Calculated properties

## CaSr2BN3(110) slab (space group #123), 13.0 Å thin film
DFT-HSE06 results
calculated band gap: 1.62 eV

## NiPtSr2O6(11-20) slab (space group #148), 5.6 Å thin film
DFT-HSE06 results
calculated band gap: 1.20 eV

## HgPb2O2Cl2(010) slab (space group #12), 9.7 Å thin film
DFT-HSE06 results
calculated band gap: 3.67 eV

## rubidium manganese trichloride (space group #127)
GW (G0W0@HSE06) results
remark: not the ground state
calculated band gap: 4.79 eV